At the PBEsol + Boltzmann transport level, fcc Cu(100) surface covered by a thin TiN layer quenched from the melt (layer of 45 atoms per nm², mean of 2 samples, 102 Å² surface cell) (remark: the same calculation in r2SCAN missed its lab check; a learned potential made the layer; so thin a layer can crystallize, which makes the result depend on the cell) shows a diffuseness 1 - p of electron scattering (share of drift momentum lost, 0 if specular) of 0.940 and an added resistivity times thickness per surface of a thick film of 10.78 μΩ cm nm.
According to PBEsol + Boltzmann transport, fcc Cu(111) roughened by a compact island of about half a monolayer of its own atoms (89 Å² surface cell) (remark: the same calculation in r2SCAN missed its lab check) has a diffuseness 1 - p of electron scattering (share of drift momentum lost, 0 if specular) of 0.559 and an added resistivity times thickness per surface of a thick film of 6.46 μΩ cm nm.
According to PBEsol + Boltzmann transport, I4/mmm Pt2Si(112) with one adsorbed H atom per cell (137 Å² surface cell) (remark: the same calculation in r2SCAN missed its lab check on pure metals) has a diffuseness 1 - p of electron scattering (share of drift momentum lost, 0 if specular) of 0.832, an added resistivity times thickness per surface of a thick film (averaged over current directions) of 25.13 μΩ cm nm, an added resistivity times thickness per surface of a thick film (current along [11-1]) of 21.24 μΩ cm nm, an added resistivity times thickness per surface of a thick film (current along [1-10]) of 28.99 μΩ cm nm, a diffuse-scattering cross-section per defect of 7.2 Å² and a rise in resistivity times thickness over the clean surface's, scaled to one defect per nm² of 2.16 μΩ cm nm.
According to PBEsol + Boltzmann transport, O/OsAl(110), CsCl-type substrate, one adsorbed O atom per cell (102 Å² surface cell) (remark: the same calculation in r2SCAN missed its lab check on pure metals; the bare face reconstructs in this cell) has a diffuseness 1 - p of electron scattering (share of drift momentum lost, 0 if specular) of 0.696, an added resistivity times thickness per surface of a thick film (averaged over current directions) of 7.55 μΩ cm nm, an added resistivity times thickness per surface of a thick film (current along [001]) of 3.25 μΩ cm nm, an added resistivity times thickness per surface of a thick film (current along [1-10]) of 11.88 μΩ cm nm, a diffuse-scattering cross-section per defect of 12.0 Å² and a rise in resistivity times thickness over the clean surface's, scaled to one defect per nm² of 1.30 μΩ cm nm.
At the r2SCAN + Boltzmann transport level, D022 Al3Ti(112) under a thin melt-quenched TiN layer (layer of 44 atoms per nm², mean of 2 samples, 110 Å² surface cell) (remark: this method missed its lab check on pure metals; a learned potential made the layer; so thin a layer can crystallize, which makes the result depend on the cell) shows a diffuseness 1 - p of electron scattering (share of drift momentum lost, 0 if specular) of 0.889, an added resistivity times thickness per surface of a thick film (averaged over current directions) of 22.44 μΩ cm nm, an added resistivity times thickness per surface of a thick film (current along [11-1]) of 26.48 μΩ cm nm and an added resistivity times thickness per surface of a thick film (current along [1-10]) of 18.41 μΩ cm nm.
According to LAK + Boltzmann transport, hcp Ru(11-20) with one adsorbed Ru atom per cell (80 Å² surface cell) (remark: the same calculation in r2SCAN missed its lab check) has a diffuseness 1 - p of electron scattering (share of drift momentum lost, 0 if specular) of 0.806, an added resistivity times thickness per surface of a thick film (averaged over current directions) of 6.19 μΩ cm nm, an added resistivity times thickness per surface of a thick film (current along [0001]) of 3.31 μΩ cm nm, an added resistivity times thickness per surface of a thick film (current along [1-100]) of 9.07 μΩ cm nm, a diffuse-scattering cross-section per defect of 12.9 Å² and a rise in resistivity times thickness over the clean surface's, scaled to one defect per nm² of 0.99 μΩ cm nm.
At the PBEsol + Boltzmann transport level, F adatom on bcc Mo(211), one per surface cell (146 Å² surface cell) (remark: the same calculation in r2SCAN missed its lab check) shows a diffuseness 1 - p of electron scattering (share of drift momentum lost, 0 if specular) of 0.505, an added resistivity times thickness per surface of a thick film (averaged over current directions) of 5.62 μΩ cm nm, an added resistivity times thickness per surface of a thick film (current along [1-1-1]) of 4.77 μΩ cm nm, an added resistivity times thickness per surface of a thick film (current along [01-1]) of 6.48 μΩ cm nm, a diffuse-scattering cross-section per defect of 11.4 Å² and a rise in resistivity times thickness over the clean surface's, scaled to one defect per nm² of 1.27 μΩ cm nm.
At the r2SCAN + Boltzmann transport level, D513 Cu2Al3(11-20) with a flat, clean surface (primitive surface cell) (remark: this method missed its lab check on pure metals) shows a diffuseness 1 - p of electron scattering (share of drift momentum lost, 0 if specular) of 0.295, an added resistivity times thickness per surface of a thick film (averaged over current directions) of 8.37 μΩ cm nm, an added resistivity times thickness per surface of a thick film (current along [0001]) of 11.29 μΩ cm nm, an added resistivity times thickness per surface of a thick film (current along [1-100]) of 5.43 μΩ cm nm, a diffuseness 1 - p of electron scattering (share of drift momentum lost, 0 if specular) (before relaxation) of 0.267 and an added resistivity times thickness per surface of a thick film (if it were fully diffuse) of 28.42 μΩ cm nm.
According to LAK + Boltzmann transport, Al/Cu-terminated C2/m CuAl(100) with a flat, clean surface (primitive surface cell, cell with β = 125°) (remark: the same calculation in r2SCAN missed its lab check on pure metals) has a diffuseness 1 - p of electron scattering (share of drift momentum lost, 0 if specular) of 0.282, an added resistivity times thickness per surface of a thick film (averaged over current directions) of 5.78 μΩ cm nm, an added resistivity times thickness per surface of a thick film (current along [010]) of 4.41 μΩ cm nm, an added resistivity times thickness per surface of a thick film (current along [001]) of 7.14 μΩ cm nm, a diffuseness 1 - p of electron scattering (share of drift momentum lost, 0 if specular) (before relaxation) of 0.249 and an added resistivity times thickness per surface of a thick film (if it were fully diffuse) of 20.48 μΩ cm nm.
At the r2SCAN + Boltzmann transport level, P-3m1 Pt2Al3(01-12) with 15.9 O atoms per nm², deposited at random and annealed (mean of 2 samples, 151 Å² surface cell) (remark: this method missed its lab check on pure metals) shows a diffuseness 1 - p of electron scattering (share of drift momentum lost, 0 if specular) of 0.882, an added resistivity times thickness per surface of a thick film (averaged over current directions) of 25.47 μΩ cm nm, an added resistivity times thickness per surface of a thick film (current along [2-1-10]) of 19.95 μΩ cm nm and an added resistivity times thickness per surface of a thick film (current along [01-1-1]) of 31.01 μΩ cm nm.
At the LAK + Boltzmann transport level, CsCl-type IrAl(110) with a flat, clean surface (101 Å² surface cell) (remark: the same calculation in r2SCAN missed its lab check on pure metals) shows a diffuseness 1 - p of electron scattering (share of drift momentum lost, 0 if specular) of 0.285, an added resistivity times thickness per surface of a thick film (averaged over current directions) of 13.90 μΩ cm nm, an added resistivity times thickness per surface of a thick film (current along [001]) of 1.62 μΩ cm nm, an added resistivity times thickness per surface of a thick film (current along [1-10]) of 26.55 μΩ cm nm, a diffuseness 1 - p of electron scattering (share of drift momentum lost, 0 if specular) (before relaxation) of 0.304 and an added resistivity times thickness per surface of a thick film (if it were fully diffuse) of 48.82 μΩ cm nm.
At the r2SCAN + Boltzmann transport level, Si-terminated fluorite NiSi2(111) with one adsorbed Si atom per cell (cut with its top layer 0.78 Å above the next (Ni) layer, 151 Å² surface cell) (remark: this method missed its lab check on pure metals) shows a diffuseness 1 - p of electron scattering (share of drift momentum lost, 0 if specular) of 0.662, an added resistivity times thickness per surface of a thick film of 20.08 μΩ cm nm, a diffuse-scattering cross-section per defect of 25.2 Å² and a rise in resistivity times thickness over the clean surface's, scaled to one defect per nm² of 7.63 μΩ cm nm.